Si4O5N2 on (001)-oriented Si, Si atom (bonded to 1 O at 1.63 Å, 2 N at 1.71 to 1.72 Å and 1 Si at 2.42 Å; 1.4 Å from the defect's centre; 1.0 Å into the amorphous Si4O5N2 from the interface) at an N vacancy (charge 0; spin moment 1 μB; 0.4 Å into the amorphous Si4O5N2 from the interface) in a stack; PBEsol ΔSCF on HSE06 geometries (remark: atoms' shifts narrowly missed their lab check; one small model of the interface; the frozen core made Si's shifts 12% too large in test molecules); initial-state Si 2p binding energy shift relative to the same atom in the defect-free structure: 0.18 eV; final-state (screening) contribution to the Si 2p binding energy shift relative to the same atom in the defect-free structure: -0.43 eV